Within transition-state theory on rev-vdW-DF2//r2SCAN+rVV10, RuO4 adsorbed on a full inhibitor layer of trimethoxy(propyl)silane (bound by Si(nPr)(OMe)3 → SiC6H15O3* + ½ H2; 1.9 per nm²), less one molecule per cell, on clean Ru(0001) surface (simulation cell cross-section 1.57 nm²) (remark: not checked against measurements; its electronic state is in doubt; with estimated vibrations) is found to have a Arrhenius activation energy of molecular desorption (250 °C) of 4.18 eV, a log10 of the rate constant of molecular desorption in s⁻¹ (150 °C) of -32.1, a log10 of the rate constant of molecular desorption in s⁻¹ (250 °C) of -22.6 and a log10 of the rate constant of molecular desorption in s⁻¹ (350 °C) of -16.1.